An O atom (bonded to 2 In and 1 Ga; 2.74 Å from the defect) at an O vacancy holding one H (charge -1; as H on metal; the missing O was bonded to 2 In and 1 Ga; nearest metals In at 1.8 Å, Ga at 2.1 Å, In at 2.4 Å, In at 3.5 Å and Ga at 3.5 Å) in amorphous InGaZnO4 quenched at 270 K/ps was studied in DFT-r2SCAN (remark: such values missed their lab check; a learned potential made the glass; it may ionize in a larger cell; metals trap two of the electrons, and in HSE06 such forms are almost never as stable as charge +1), where its quadrupole coupling C_Q of ¹⁷O equals 3.30 MHz and its field-gradient asymmetry η equals 0.52.